Simulation summary

Task: estimate the r2SCAN result for Ga23Ru8Mg in #8.
Answer: ρ 7.19 g/cm³, decomposition energy ΔEd (compound minus competing phases) 88 meV/atom, atomization energy per atom 3.98 eV/atom and N(EF) 0.26 per eV per atom

Q: What does r2SCAN+rVV10 give for Cd5Hg5Te2S8 in #81?
A: The ρ is 6.41 g/cm³, the decomposition energy ΔEd (compound minus competing phases) is 34 meV/atom and the atomization energy per atom is 2.46 eV/atom.

When MoS2 (R3m) is measured, the density is 5.0098 g/cm³ (3R, single crystal). When MoS2 (molybdenite-2H, P63/mmc) is measured, the cohesive energy is 1488.1 kJ/mol (298 K, enthalpy of atomisation from thermochemical data).
Q: What does r2SCAN+rVV10 give for 3R-MoS2 in R3m?
A: The ρ is 4.91 g/cm³, the decomposition energy ΔEd (compound minus competing phases) is -258 meV/atom and the atomization energy per atom is 5.04 eV/atom.

Task: estimate the r2SCAN result for Ta2HfC3 in #12.
Answer: ρ 13.87 g/cm³, decomposition energy ΔEd (compound minus competing phases) -2 meV/atom, atomization energy per atom 8.37 eV/atom and N(EF) 0.25 per eV per atom

Task: estimate the r2SCAN result for Lu2Ca3Ge5 in #62.
Answer: ρ 6.02 g/cm³, decomposition energy ΔEd (compound minus competing phases) 30 meV/atom, atomization energy per atom 4.20 eV/atom and N(EF) 0.37 per eV per atom

Task: estimate the r2SCAN result for ZrHf2ScC2N2 in #160.
Answer: ρ 9.32 g/cm³, decomposition energy ΔEd (compound minus competing phases) 2 meV/atom, atomization energy per atom 7.54 eV/atom and N(EF) 0.13 per eV per atom

When SiC (phase not stated) is measured, the density is 3.21 g/cm³ (platelets) and the cohesive energy is 6.34 eV per atom (bulk 3D crystal).
Q: What does r2SCAN give for 24R-silicon carbide in #160?
A: The ρ is 3.23 g/cm³, the decomposition energy ΔEd (compound minus competing phases) is -294 meV/atom and the atomization energy per atom is 6.44 eV/atom.

Task: estimate the r2SCAN result for AlLaP2 in #62.
Answer: ρ 4.15 g/cm³, decomposition energy ΔEd (compound minus competing phases) 103 meV/atom and atomization energy per atom 4.76 eV/atom

Q: What does r2SCAN+rVV10 give for Tl2NaSbTe3 in #198?
A: The ρ is 6.58 g/cm³, the decomposition energy ΔEd (compound minus competing phases) is 21 meV/atom and the atomization energy per atom is 2.74 eV/atom.

Q: What does r2SCAN give for RhCu6O8 in #2?
A: The ρ is 6.39 g/cm³, the decomposition energy ΔEd (compound minus competing phases) is 81 meV/atom, the atomization energy per atom is 4.16 eV/atom and the N(EF) is 0.30 per eV per atom.

Task: estimate the r2SCAN result for Cu24AsSe9S2 in P1.
Answer: ρ 6.67 g/cm³, decomposition energy ΔEd (compound minus competing phases) 38 meV/atom, atomization energy per atom 3.59 eV/atom and N(EF) 0.17 per eV per atom

Q: What does r2SCAN+rVV10 give for sodium tetratitanate in #165?
A: The ρ is 3.75 g/cm³, the decomposition energy ΔEd (compound minus competing phases) is 15 meV/atom and the atomization energy per atom is 6.29 eV/atom.